DFT results

Q: What does DFT-r2SCAN give for Ca₁₆Zr₉Ta₇O₄₁N₇ (space group No. 1)?
A: The K0 is 167 GPa.

Q: What does r2SCAN, quasi-harmonic to first order give for Ti₂Si₂O₇ (space group No. 12)?
A: The average linear CTE at 300 K (r2SCAN) is 3.5 10⁻⁶/K, the average linear thermal expansion coefficient from 300 to 1000 K calculated with r2SCAN is 4.8 10⁻⁶/K, the average Grüneisen parameter at 300 K (r2SCAN) is 0.67 and the (∂P/∂T)_V at 300 K (r2SCAN) is 1.66 MPa/K.

Q: What does DFT-r2SCAN give for HgCd3O4 (space group Pmn21)?
A: The rigidity modulus is 12 GPa and the Young's modulus E is 33 GPa.

Task: estimate the r2SCAN+rVV10 result for AgCdAlTe3 (space group Cm).
Answer: volume per atom 31.8 Å^3/atom

Task: estimate the DFT-r2SCAN result for the (011) facet of Sr(N₃)₂ (space group No. 70).
Answer: surface energy 0.24 J m-2

Q: What does DFT-r2SCAN give for Y₅SnTe₄ (space group No. 87)?
A: The rigidity modulus is 33 GPa and the Young's modulus E is 84 GPa.

Task: estimate the DFT-r2SCAN result for TlErS₂ (space group No. 166).
Answer: clamped-ion permittivity ε∞ computed with the r2SCAN functional 6.58

Q: What does r2SCAN+rVV10 give for In3AsSe3 (space group Cm)?
A: The enthalpy of formation is -0.57 eV atom⁻¹.